DFT results

| crystal | symmetry | functional | volume [Å³ per atom] |
|---|---|---|---|
| Cd3SSe2 | P-3m1 | DFT-LDA | 21.1 |